DFT results

formula	system	theory	work function φ [eV]
hexagonal PdTe	(10-10)-oriented surface, slab thickness = 14.4 Å	DFT-PBEsol	4.81